DFT results

We ran r2SCAN's bands fitted to HSE06's (without spin-orbit coupling) on Bi2 Sr2 Te5 in P3̄m1, trigonal (temperature: 600, bands: hse06, carriers: electrons, doping: 19) and found that its HSE06 band gap of the band structure used is 1.08 eV.